Calculated properties

P impurity at the hcp Ru (11-23)[1-100] symmetric tilt GB, substitutional (Ru replaced), solute loading 3.63 atoms per nm² by r2SCAN (remark: the solute changed the boundary's structure) -> shortest P-Ru distance 2.24 Å, Bader charge of the P solute -0.22 e, expansion normal to the boundary, relative to the clean one -0.14 Å